## Cr5S8 (space group C2/m), P_S center (site 2 of 3), 1-in-16 replacement
r2SCAN+rVV10 results
remark: not the ground state; doubtful: it includes the strain energy of another functional's geometry
energy of substitution: 1.95 eV

## IrCo14Ni (space group P4/mmm), Au_Co center (site 5 of 5), 1-in-28 replacement
DFT-PBEsol results
energy of substitution: 0.76 eV

## Ti3SiN2 (space group P63/mmc), Sn_Si center, 1-in-8 replacement
DFT (r2SCAN) results
energy of substitution: 0.95 eV

## kesterite copper zinc germanium sulfide, Na_Cu center (site 1 of 2), 1-in-10 replacement
r2SCAN+D3(BJ) results
energy of substitution: -1.02 eV

## Ag3PSe4 (space group Pmn21), S_Se center (site 1 of 3), 1-in-16 replacement
vdW-DF-cx results
remark: doubtful: it includes the strain energy of another functional's geometry
energy of substitution: -0.43 eV

## beta-Si3N4 (space group P63/m), Pd substituting for Si, 1 in 18
MACE-MPA-0 (machine-learned potential) results
energy of substitution: 8.44 eV

## SrCa3Mg (space group Pm-3m), Li_Mg center, 1-in-6 replacement
MS0 results
remark: doubtful: it includes the strain energy of another functional's geometry
energy of substitution: 0.22 eV

## Sn5Ge7 (space group P3), In_Sn center (next to 1 Ge and 3 Sn), 1-in-15 replacement
DFT-PBEsol results
energy of substitution: 0.28 eV

## alpha-Sr2VO4, Pt_V center, 1-in-5 replacement
MS-B86bl results
remark: doubtful: it includes the strain energy of another functional's geometry
energy of substitution: 6.08 eV

## mercury tungstate (HgWO4) (space group C2/c), Al_Hg center, 1-in-4 replacement
hybrid DFT (HSE06) results
remark: doubtful: it includes the strain energy of another functional's geometry
energy of substitution: -3.49 eV

## Nb6Mo5Ge (space group C2/m), Ta_Mo center (site 3 of 3), 1-in-10 replacement
DFT-PBEsol results
energy of substitution: 0.19 eV

## K2As3 (space group Fmmm), Ba_K center (8-fold site), 1-in-12 replacement
SevenNet-l3i5 (machine-learned potential) results
energy of substitution: -1.11 eV

## Sc3VO6 (space group R-3), Ti substituting for V (site 2 of 2), 1 in 4
hybrid DFT (HSE06) results
remark: doubtful: it includes the strain energy of another functional's geometry
energy of substitution: -0.54 eV

## ZrTaCoSi2 (space group I-4m2), Pt_Co center, 1-in-5 replacement
DFT (r2SCAN) results
remark: doubtful
energy of substitution: -0.42 eV

## thortveitite-type In2Ge2O7 (space group C2/m), Ru substituting for In, 1 in 6
BEEF-vdW results
remark: doubtful: it includes the strain energy of another functional's geometry
energy of substitution: 3.20 eV

## In3PAs2 (space group P21), Ge_In center (site 2 of 3), 1-in-12 replacement
DFT-PBEsol results
remark: doubtful
energy of substitution: 0.96 eV

## hexagonal magnesium diboride, Ta_Mg center, 1-in-18 replacement
r2SCAN+SOC results
energy of substitution: -1.90 eV

## AgCdAlTe3 (space group Cm), Na substituting for Cd, 1 in 6
DFT-PBEsol results
energy of substitution: -0.16 eV

## BaZn3Al4 (space group P4/mmm), Ge substituting for Al, 1 in 16
PET-MAD-S 1.6 (machine-learned potential) results
energy of substitution: 0.08 eV

## HfMoSb4 (space group Cm), Bi_Sb center (next to 3 Hf and 2 Mo), 1-in-32 replacement
DFT (r2SCAN) results
energy of substitution: 0.58 eV

## MgNiIn5 (space group P4/mmm), Ag_Mg center, 1-in-4 replacement
PET-OMat-S (machine-learned potential) results
energy of substitution: 0.35 eV

## dizirconium silicide (Zr2Si) (space group I4/mcm), Nb_Zr center, 1-in-16 replacement
DFT-PBEsol results
energy of substitution: 0.29 eV

## Cd5Zn2Se7 (space group Cm), As substituting for Se (site 1 of 7), 1 in 21
DFT-PBEsol results
energy of substitution: 1.93 eV

## SiBi3S6 (space group Cmc21), Sb_Si center, 1-in-4 replacement
PET-OMat-S (machine-learned potential) results
energy of substitution: 1.12 eV